DFT results

At the HSE06 level, ordered Si0.375Ge0.625 (space group Pmm2) shows an atomic volume of 21.8 Å^3/atom.